Compound  Case  Theory  Remark  Result
porous carbon-doped oxide (SiCOH) with a methyl-to-silicon ratio of 2:3 (Si27C18O45H54 supercell)  reaction Si-O + HBr → Si-Br + H-O of one molecule with one Si-O bond, average of 3 typical bonds  PBE0-D3(BJ) on r2SCAN+rVV10 geometries  barely checked against measurements; the glass is a bond-switching model; probably about 0.2 eV too low, to judge by coupled cluster on molecules  energy of the activated complex relative to the free gas and the bare glass 1.16 eV; activation energy E_a from the lowest-energy pre-reaction state at the bond 1.54 eV
aqueous-phase reaction of HF, aided by H3O⁺, with the silicon nitride model compound Si(NH2)2F-NH2 to break the Si–N bond  microsolvated by 3 additional H2O, c(preassociated etchant) = 1 mol/L, associative path  ωB97M-V/SMD//B3LYP-D4  this method missed its lab check  Gibbs free energy change from the separated reactants to the fourth intermediate (an adduct) at 25 °C -113.6 kJ/mol; relative free energy of TS3 (3 H transfers, 25 °C, isolated reactants = 0) -100.0 kJ/mol; free energy of intermediate 5 (adduct) at 25 °C with respect to the separated reactants -180.5 kJ/mol; ΔG(isolated reactants → Si–N cleavage TS4) at 25 °C -128.7 kJ/mol; G_rel of the product complex (25 °C, reference: infinitely separated reactants) -196.0 kJ/mol